Calculated properties

| Formula | Symmetry | Method | Unscreened plasma energy of free electrons [eV] | Least unscreened plasma energy over polarisations [eV] | Lowest plasmon [eV] | Plasmonic quality −ε1/ε2 at 633 nm | Sunlight absorbed by an opaque piece [%] | Daylight through a 10 nm film [%] |
|---|---|---|---|---|---|---|---|---|
| Y2NiZn7 | P-4m2 | DFT-r2SCAN | 5.55 | 4.40 | 13.23 | 0.99 | 29 | 40 |